{"compound": "an O vacancy in amorphous In-Zn oxide (In:Zn = 5:1)", "system": "174-atom sample no. 5", "method": "HSE06 (relaxed in HSE06)", "remark": "a learned potential made the glass; not checked against measurements; corrected for the glass's own relaxation", "E_m (long-range, from the deepest site), q = +2 [eV]": 1.07}
{"compound": "SiH2Br2 adsorbed on Mo(321)", "method": "optB88-vdW//rev-vdW-DF2", "remark": "the same calculation in rev-vdW-DF2 missed its lab check; some starts fell apart, so it may be short-lived", "binding energy to the surface (negative if bound) [eV]": -1.06, "formation energy E_f with respect to gaseous HBr, SiH4 and H2 [eV]": -2.62}
{"compound": "α-cristobalite SiO2(101) slab with single (Q3) silanols at a coverage of 4.9 nm⁻²", "system": "Si atom (in ClH2OSi; bonded to H, O and Cl, and to O of the surface) of the adsorbed product of the step O-SiHCl2* + H2O → O-SiHCl(OH)* + HCl (earlier: SiHCl3 binds at O-H and loses Cl as HCl), coverage 0.61 per nm²", "method": "HSE06 ΔSCF on r2SCAN+rVV10 geometries", "remark": "not checked against measurements; the product may have lower forms", "Si 2p3/2 BE relative to that of Si coordinated to H and 3 Cl in SiHCl3 vapor [eV]": -1.06}
{"compound": "product complex of the gas-phase reaction Zr(N(CH3)2)4 + HOSiH2OSiH2OH → Zr(OSiH2OSiH2OH)(N(CH3)2)3 + HN(CH3)2", "system": "singlet; path: proton relay through the neighboring OH; second reactant: a molecular model of a pair of neighbouring silanols; surface modeled: silica", "method": "ωB97M-V//ωB97X-D3(BJ)", "remark": "not checked against measurements", "enthalpy minus the summed enthalpies of the isolated reactants, all at 298 K [kJ mol⁻¹]": -193.9}
{"compound": "amorphous HfO2 with 6.7 OH per nm²", "system": "reaction O-H* + HfCp(NMe2)3 → O-Hf(C5H5)(NMe2)2* + HNMe2 (HfCp(NMe2)3 = (cyclopentadienyl)tris(dimethylamido)hafnium) at a full inhibitor layer of pivalic acid (bound by tBuCOOH + OH* → C5H9O2* + H2O; 3.3 per nm²), less one molecule per cell,, 1.19 nm² cell, gas at 10 Pa", "method": "transition-state theory on optB88-vdW//r2SCAN+rVV10", "remark": "not checked against measurements; one patch of a glass that a learned potential made; with estimated vibrations", "log10(net TOF / s⁻¹) at 150 °C, without competing reactions": -20.6, "log10(net TOF / s⁻¹) at 250 °C, without competing reactions": -17.6, "log10(net TOF / s⁻¹) at 350 °C, without competing reactions": -15.9}
{"compound": "Si(001)-2×1 with adsorbed H on all spectator sites", "system": "band of the Ge-Cl stretch of Cl bonded to Ge (one mode per cell) at the reacting site after the step SiH2Cl2(g) → SiH2Cl* + Cl* (at neighbouring atoms of two dimers in one row (bare Ge and bare Ge)), 2.4 nm² cell", "method": "r2SCAN+rVV10", "remark": "not checked against measurements; this method's intensities are noisy on Si and Ge, and weak ones by twofold or more; the product may have lower forms", "I_IR per cell (E ⊥ surface) [km/mol]": 13}
{"compound": "a parallel bilayer of WSi2N4 in AbBcBbA BcCaCcB stacking", "system": "sites lettered from the bottom, anions in capitals, doped by two symmetric gates, carriers at 300 K, atoms held fixed, steps are vacuum above minus below, each extrapolated to the plane midway between the outermost atoms", "method": "rev-vdW-DF2", "remark": "the same calculation in r2SCAN+rVV10 missed its lab check", "potential step at a hole density of 3×10¹³ cm⁻² [mV]": 14.0, "potential step at a hole density of 1×10¹³ cm⁻² [mV]": 42.4, "potential step at a hole density of 0.3×10¹³ cm⁻² [mV]": 93.6, "ΔV (undoped) [mV]": 139.1, "potential jump when doped with 0.3×10¹³ e⁻/cm² [mV]": 84.3, "potential jump when doped with 1×10¹³ e⁻/cm² [mV]": 40.1}
{"compound": "phosphorus substituting for nitrogen at the 180-degree domain wall on (11-20) in wurtzite AlN", "system": "the armchair inversion boundary, charge 0, one defect per 107 Å² of wall", "method": "HSE06 on r2SCAN+rVV10 geometries", "remark": "not checked against measurements", "defect binding energy at the domain wall, where positive values favour binding [eV]": 0.028, "absolute energy difference between the two domains [eV]": 0.000}
{"compound": "reaction SiHCH3* → CH3* + SiH* on Ni-terminated δ-Ni2Si(100) (axes b < a < c)", "method": "harmonic transition-state theory on rev-vdW-DF2", "remark": "this method missed its lab check on barriers", "log10 of the rate constant of the forward reaction in s⁻¹ at 200 °C": 2.5, "log10 of the rate constant of the forward reaction in s⁻¹ at 300 °C": 4.3, "log10 of the rate constant of the forward reaction in s⁻¹ at 400 °C": 5.5, "log10 of the reverse reaction rate per site in s⁻¹ at unit coverages and 300 °C": 8.9}
{"compound": "Rh2 Si1", "space_group": "Pnma, no. 62", "method": "PBEsol", "remark": "not checked against measurements", "λ_ep": 0.433, "electron–phonon transport coupling parameter λ_tr for current along a": 0.431, "λ_tr (∥ b)": 0.435, "λ_tr along the c axis": 0.428, "logarithmic mean phonon energy, ω_log [meV]": 18.2}
{"compound": "clean ruthenium (0001) surface", "system": "reaction [C5H6O2]H* + Ru(dmpd)2 → [C5H6O2]Ru(dmpd)* + Hdmpd (Ru(dmpd)2 = bis(2,4-dimethylpentadienyl)ruthenium) at a full inhibitor layer of acetylacetone (enol) (bound by Hacac → C5H7O2* + ½ H2; 2.5 per nm²), less one molecule per cell,, 1.57 nm² cell", "method": "r2SCAN+rVV10", "remark": "not checked against measurements", "reaction energy from the separated reactants to the adsorbed products [eV]": -0.11, "reaction energy from the separated reactants to the separated products [eV]": -0.06}
{"compound": "isolated palladium adatom at an A step on Pd(111)", "method": "r2SCAN+rVV10", "remark": "this method missed its lab check on metal adatoms; the slab's magnetism may be an artefact", "adsorption energy at the step foot, relative to the free atom (negative = bound) [eV]": -4.112}
{"compound": "solid-state HfBr4", "system": "molecular crystal, space group Pa-3, 8 formula units per primitive cell, hypothetical packing copied from the Ti analogue", "method": "rev-vdW-DF2", "remark": "the real compound may be bridged, and far less volatile", "average length of the Hf–Br bonds [Å]": 2.454, "shortest intermolecular bromine–bromine contact distance [Å]": 3.96}
{"compound": "clean α-MoO3(010)", "system": "ligand transfer O* + Hhfac → O-H* + hfac*, which hands hfac to a top Mo atom (originally bonded to 6 O), 1.29 nm² cell", "method": "rev-vdW-DF2//r2SCAN+rVV10", "remark": "not checked against measurements; a surface atom is also pulled from its site; the slab may be too thin", "reaction energy from the separated reactants to the product [eV]": 0.55}
{"compound": "h-BN-like AlN with 16.7% Nd substitution on the cation sublattice, layers constrained to be planar", "system": "stress-free, one quasi-random Al40Nd8N48 cell", "method": "r2SCAN+rVV10", "remark": "not checked against measurements", "total energy difference with respect to the wurtzite phase [meV per formula unit]": 302.2}
{"compound": "the reaction CH3C(CH2)OH* → CH3C(CH)OH* + H* on Rh(111)", "method": "r2SCAN+rVV10//rev-vdW-DF2", "remark": "not checked against measurements; the slab's lower magnetic state isn't used", "energy change of the surface reaction, each species adsorbed on its own [eV]": -0.28}
{"compound": "IGZO", "space_group": "P2/m, no. 10", "system": "gallium–zinc complex (Ga_Zn–Zn_Ga), Ga and Zn ordered in rows, charge +1, spin 1/2, about C1 symmetry, nucleus: Ga with 4 O at 1.86 to 1.90 Å, part of the defect, 4.17 Å from the atom with the most spin", "method": "DD-PBE0 on HSE06 geometries", "remark": "the isotropic part lacks core polarization", "gallium-69 contact hyperfine constant [MHz]": -2.46, "dipolar hyperfine coupling T(⁶⁹Ga) (A∥ = A_iso + 2T) [MHz]": 0.21}
{"compound": "gaseous NiOI", "system": "name: iodooxonickel", "method": "PBE0-D3(BJ)//ωB97X-D3(BJ)", "remark": "not checked against measurements", "electron affinity (adiabatic) [eV]": 3.25}
{"compound": "gas-phase reaction GeEtCl3 → GeCl3 + Et", "method": "ωB97M-V//PBE0-D3(BJ)", "bond dissociation enthalpy (BDE) at 298 K [kJ mol⁻¹]": 316.4, "Gibbs energy change on reaction at 298 K and 1 bar [kJ mol⁻¹]": 260, "Gibbs energy change on reaction at 500 K and 1 bar [kJ mol⁻¹]": 221, "Gibbs energy change on reaction at 700 K and 1 bar [kJ mol⁻¹]": 182}
{"compound": "Ag(111) surface carrying 3.5 adsorbed iodine atoms per nm², with no termination before adsorption", "system": "removal of one surface atom as Ag(g), 0.86 nm² cell", "method": "RPBE//r2SCAN+rVV10", "remark": "not checked against measurements; an upper bound", "E_removal (easiest site found, any ligands from the surface) [eV]": 2.27}
{"compound": "MeSH adsorbed on bare NiSi(010), in the setting Pnma, whose b is the shortest axis", "system": "coverage 0.89 per nm², reacted: split into CH3S (on Si) and H (on Si), 1 S-H bond opened", "method": "vdW-DF2", "remark": "not checked against measurements; the thin slab distorts; the surface is metastable, as it has a lower form; other products may be lower", "ΔE_ads, reactive, from the gas phase (exothermic < 0) [eV]": -1.55}
{"compound": "V_O in a-In-Zn-O (In:Zn = 1:3)", "system": "153-atom sample no. 7", "method": "HSE06 (relaxed in HSE06) + transition-state theory with r2SCAN prefactors", "remark": "a learned potential made the glass; not checked against measurements; corrected for the glass's own relaxation", "log10 of the defect diffusion coefficient in cm²/s for charge state +2 at 100 °C": -18.3, "log10 of the defect diffusion coefficient in cm²/s for charge state +2 at 200 °C": -14.8, "log10 of the defect diffusion coefficient in cm²/s for charge state +2 at 300 °C": -12.6, "log10 of the defect diffusion coefficient in cm²/s for charge state +2 at 400 °C": -11.1}
{"compound": "HfBr2⁺ + Br + 2e⁻ channel in electron ionization of gaseous HfBr3", "method": "B2GP-PLYP-D3(BJ)//ωB97X-D3(BJ)", "remark": "not checked against measurements", "thermochemical reaction threshold ΔE(0 K) [eV]": 11.88}
{"compound": "rhodium silicide", "space_group": "Pnma, no. 62", "system": "substitutional O (O_Si) in the off-centre configuration", "method": "r²SCAN", "remark": "not checked against measurements", "relative formation energy of O (most stable site = 0) under extreme Rh-rich conditions, at which a native defect forms at no energy cost [eV]": 0.00, "relative formation energy of O (most stable site = 0) under extreme Si-rich conditions, at which a native defect forms at no energy cost [eV]": 4.17, "relative formation energy of O (most stable site = 0) at chemical potentials midway between the two limits [eV]": 1.06}